We ran HSE06@PBE on zinc-blende ZnS (F4̄3m, No. 216) (+1% strain applied along the [111] axis) and found that its computed smallest direct gap is 3.345 eV. In the lab, unstrained ZnS (zincblende, F-43m) shows a band gap of 3.54 eV (300 K, direct).
We ran r2SCAN meta-GGA on defect chalcopyrite HgGa2Se4 (I-4) (-3% biaxial strain in the (110) plane, other dimensions held) and found that its computed smallest direct gap is 1.396 eV. Experimentally, unstrained HgGa2Se4 (thiogallate, I-4) has a smallest direct gap of 1.95 eV (300 K, optical).
When brookite (titanium(IV) oxide) (+0.8% (010) biaxial strain) is calculated with GFN1-xTB (tight binding), the computed smallest direct gap is 2.131 eV. As measured, unstrained TiO2 (brookite, Pbca) has a band gap of 3.2 eV (approximate).
We ran HSE06@PBE on In2SeS (P63mc) (at 4 GPa) and found that its computed smallest direct gap is 1.504 eV.
We ran GW (G0W0 from PBEsol) on orthorhombic GeSiO₄ (Cmmm, No. 65) (+3% (001) biaxial strain) and found that its computed smallest direct gap is 5.131 eV.
We ran r2SCAN meta-GGA on orthorhombic sodium metagermanate (Cmc2₁, No. 36) (+3% biaxial strain in (001), no Poisson relaxation) and found that its computed smallest direct gap is 3.830 eV.
We ran HSE06+D3(BJ) on a 2D sheet of GaInSe₂ (uniaxial strain of -0.8% in the sheet plane, transverse to the shortest primitive vector) and found that its computed smallest direct gap is 2.374 eV.
We ran DFT (PBEsol) on LaCuOS (P4/nmm) and found that its computed smallest direct gap is 1.601 eV. Experiment gives it a band gap of 3.1 eV (ZrCuSiAs type).
When tetragonal Al₂InScN₄ (I4̄, No. 82) (-1% (001) biaxial strain) is calculated with revTPSS, the computed smallest direct gap is 2.773 eV.
When Mg6ZnO7 (C2/m) (+0.5% biaxial strain in the (100) plane) is calculated with r2SCAN+D3(BJ), the computed smallest direct gap is 4.812 eV.
When rhombohedral Bi₃SbS₆ (R3m, No. 160) is calculated with PBE0, the computed smallest direct gap is 1.503 eV.
When GaAlPSb (Pmm2) is calculated with PBE0 (remark: doubtful: the step to a band edge, which was taken from another method's bands, may not hold here), the computed smallest direct gap is 1.781 eV.
We ran DFT (PBEsol) on orthorhombic carbon bisulfide (Ima2, No. 46) and found that its computed smallest direct gap is 1.815 eV.
We ran DFT-LDA on GaAlN2 (P3m1) (at 0.5 GPa) and found that its computed smallest direct gap is 2.721 eV.
We ran PBE+D3(BJ) on HgBi2TiO6 (P4mm) (at 4 GPa) and found that its computed smallest direct gap is 2.090 eV.
We ran HSE06@PBE on MgCd2S2Se (P3m1) (-0.8% biaxial strain in the (11-20) plane) and found that its computed smallest direct gap is 1.986 eV.